Task: estimate the r2SCAN+SOC result for CrFeMn2N (space group P4/mmm).
Answer: orbital moment per Fe atom (M ∥ a) 0.067 Bohr magnetons

Q: What does r2SCAN+SOC give for LiNa2O4Rh (space group P2/m)?
A: The m_L(Rh) with the spin axis along [1 0 0.93] is 0.027 Bohr magnetons.

Q: What does r2SCAN+SOC give for La2CoCuAu (space group Cmcm)?
A: The La orbital magnetic moment (spin quantization axis along c) is -0.016 Bohr magnetons and the La orbital magnetic moment (spin quantization axis along b) is -0.011 Bohr magnetons.

Task: estimate the r2SCAN+SOC result for V6Cr5Mn (space group Immm).
Answer: orbital moment per Mn atom (M ∥ a) 0.010 Bohr magnetons and Mn orbital magnetic moment (spin quantization axis along c) 0.010 Bohr magnetons

Q: What does r2SCAN+SOC give for NiRh4ZnGa2 (space group P4/mmm)?
A: The Rh orbital magnetic moment (spin quantization axis along c) is 0.016 Bohr magnetons and the orbital moment per Rh atom (M ∥ a) is 0.014 Bohr magnetons.

Task: estimate the r2SCAN+SOC result for Cu5Mn (space group Cmmm).
Answer: orbital moment per Mn atom (M ∥ a) 0.011 Bohr magnetons and Mn orbital magnetic moment (spin quantization axis along c) 0.010 Bohr magnetons

Q: What does r2SCAN+SOC give for Br6CrSc (space group P-31c)?
A: The Br orbital magnetic moment (spin quantization axis along c) is 0.002 Bohr magnetons and the Br orbital moment for magnetization along [1 −1 0] is 0.002 Bohr magnetons.

Q: What does r2SCAN+SOC give for NiRh8 (space group I4/mmm)?
A: The Ni orbital moment for magnetization along [110] is 0.050 Bohr magnetons.

Q: What does r2SCAN+SOC give for FeSiZr (space group P4/nmm)?
A: The Zr orbital magnetic moment (spin quantization axis along c) is -0.006 Bohr magnetons, the Fe orbital magnetic moment (spin quantization axis along c) is 0.058 Bohr magnetons, the orbital moment per Zr atom (M ∥ a) is -0.018 Bohr magnetons and the orbital moment per Fe atom (M ∥ a) is 0.067 Bohr magnetons.

Task: estimate the r2SCAN+SOC result for Co15La2Mn2 (space group R-3m).
Answer: La orbital magnetic moment (spin quantization axis along c) -0.021 Bohr magnetons, Mn orbital magnetic moment (spin quantization axis along c) 0.023 Bohr magnetons, orbital moment per La atom (M ∥ a) -0.024 Bohr magnetons and orbital moment per Mn atom (M ∥ a) 0.007 Bohr magnetons

Q: What does r2SCAN+SOC give for CoFe2Rh (space group P4/mmm)?
A: The Fe orbital magnetic moment (spin quantization axis along c) is 0.062 Bohr magnetons, the Rh orbital magnetic moment (spin quantization axis along c) is 0.061 Bohr magnetons, the orbital moment per Fe atom (M ∥ a) is 0.063 Bohr magnetons and the orbital moment per Rh atom (M ∥ a) is 0.063 Bohr magnetons.

Q: What does r2SCAN+SOC give for CoNb2Ti2 (space group I4/mmm)?
A: The Ti orbital magnetic moment (spin quantization axis along c) is -0.013 Bohr magnetons and the orbital moment per Ti atom (M ∥ a) is -0.014 Bohr magnetons.

Q: What does r2SCAN+SOC give for Co2TaZr (space group Amm2)?
A: The orbital moment per Zr atom (M ∥ a) is 0.011 Bohr magnetons.

Task: estimate the r2SCAN+SOC result for TiBi (space group P63/mmc).
Answer: orbital moment per Ti atom (M ∥ a) -0.070 Bohr magnetons and Ti orbital moment for magnetization along [120] -0.040 Bohr magnetons

Q: What does r2SCAN+SOC give for RbPbCrCl6 (space group P312)?
A: The m_L(Cr) with the spin axis along [0 0.07 1] is -0.019 Bohr magnetons.

Task: estimate the r2SCAN+SOC result for Ag2AsMnSe4 (space group I-4).
Answer: Mn orbital magnetic moment (spin quantization axis along c) 0.020 Bohr magnetons, Se orbital magnetic moment (spin quantization axis along c) 0.010 Bohr magnetons, orbital moment per Mn atom (M ∥ a) 0.016 Bohr magnetons and orbital moment per Se atom (M ∥ a) 0.010 Bohr magnetons

Q: What does r2SCAN+SOC give for Cr3Ge2Hf (space group P6_3/mmc)?
A: The Hf orbital magnetic moment (spin quantization axis along c) is -0.024 Bohr magnetons, the Ge orbital magnetic moment (spin quantization axis along c) is -0.002 Bohr magnetons, the orbital moment per Hf atom (M ∥ a) is -0.021 Bohr magnetons and the orbital moment per Ge atom (M ∥ a) is -0.001 Bohr magnetons.

Task: estimate the r2SCAN+SOC result for MnS4V (space group C2/m).
Answer: m_L(Mn) with the spin axis along [0.10 0 1] 0.002 Bohr magnetons and Mn orbital magnetic moment (spin quantization axis along b) 0.002 Bohr magnetons

Task: estimate the r2SCAN+SOC result for CaCrFeP2 (space group I-4m2).
Answer: Cr orbital magnetic moment (spin quantization axis along c) -0.004 Bohr magnetons, Fe orbital magnetic moment (spin quantization axis along c) 0.037 Bohr magnetons, orbital moment per Cr atom (M ∥ a) -0.014 Bohr magnetons and orbital moment per Fe atom (M ∥ a) 0.063 Bohr magnetons

Q: What does r2SCAN+SOC give for Bi2CaMnO6 (space group R3)?
A: The m_L(Mn) with the spin axis along [−0.50 1 0.08] is -0.022 Bohr magnetons and the m_L(Mn) with the spin axis along [1 0.94 −0.34] is -0.021 Bohr magnetons.

Q: What does r2SCAN+SOC give for MnN3Zn2 (space group Cmc2_1)?
A: The Mn orbital magnetic moment (spin quantization axis along c) is -0.014 Bohr magnetons.

Q: What does r2SCAN+SOC give for Ba3MgRu2O9 (space group P-3m1)?
A: The Ru orbital magnetic moment (spin quantization axis along c) is -0.015 Bohr magnetons and the orbital moment per Ru atom (M ∥ a) is -0.013 Bohr magnetons.

Q: What does r2SCAN+SOC give for MnRhV6 (space group Amm2)?
A: The Mn orbital magnetic moment (spin quantization axis along b) is 0.009 Bohr magnetons and the orbital moment per Mn atom (M ∥ a) is 0.008 Bohr magnetons.

Task: estimate the r2SCAN+SOC result for CrMgS8V3 (space group R3m).
Answer: Cr orbital magnetic moment (spin quantization axis along c) -0.018 Bohr magnetons and orbital moment per Cr atom (M ∥ a) -0.017 Bohr magnetons

Q: What does r2SCAN+SOC give for Ni3ScVZr (space group R3m)?
A: The Sc orbital magnetic moment (spin quantization axis along c) is -0.002 Bohr magnetons, the Zr orbital magnetic moment (spin quantization axis along c) is 0.002 Bohr magnetons, the Ni orbital magnetic moment (spin quantization axis along c) is 0.013 Bohr magnetons, the orbital moment per Sc atom (M ∥ a) is -0.001 Bohr magnetons and the orbital moment per Zr atom (M ∥ a) is 0.002 Bohr magnetons.

Q: What does r2SCAN+SOC give for Cl8FeNa5 (space group Cmmm)?
A: The m_L(Fe) with the spin axis along [0.12 1 0] is 0.030 Bohr magnetons and the Fe orbital magnetic moment (spin quantization axis along c) is 0.027 Bohr magnetons.

Q: What does r2SCAN+SOC give for FeN3Sr3 (space group Cmcm)?
A: The m_L(Fe) with the spin axis along [0 1 0.09] is 0.029 Bohr magnetons.

Task: estimate the r2SCAN+SOC result for YFe(AsO4)2 (space group I-4m2).
Answer: Fe orbital moment for magnetization along [110] 0.018 Bohr magnetons and Fe orbital magnetic moment (spin quantization axis along c) 0.017 Bohr magnetons

Task: estimate the r2SCAN+SOC result for HfMnSi (space group I4/mmm).
Answer: Hf orbital magnetic moment (spin quantization axis along c) -0.008 Bohr magnetons, Mn orbital magnetic moment (spin quantization axis along c) 0.014 Bohr magnetons, Si orbital magnetic moment (spin quantization axis along c) -0.004 Bohr magnetons, orbital moment per Hf atom (M ∥ a) -0.013 Bohr magnetons, orbital moment per Mn atom (M ∥ a) 0.016 Bohr magnetons and orbital moment per Si atom (M ∥ a) -0.003 Bohr magnetons

Q: What does r2SCAN+SOC give for CuMnPtZn (space group F-43m)?
A: The Mn orbital moment for magnetization along [1 −1 1] is 0.014 Bohr magnetons, the Pt orbital moment for magnetization along [1 −1 1] is 0.022 Bohr magnetons and the Mn orbital moment for magnetization along [110] is 0.024 Bohr magnetons.

Q: What does r2SCAN+SOC give for Li2O6TiV2 (space group P-1)?
A: The m_L(V) with the spin axis along [1 0.43 0.62] is -0.035 Bohr magnetons and the m_L(V) with the spin axis along [1 0.04 −0.35] is -0.030 Bohr magnetons.

Task: estimate the r2SCAN+SOC result for FeGaHfRh (space group F-43m).
Answer: Fe orbital moment for magnetization along [1 −1 1] 0.004 Bohr magnetons and Fe orbital moment for magnetization along [110] 0.007 Bohr magnetons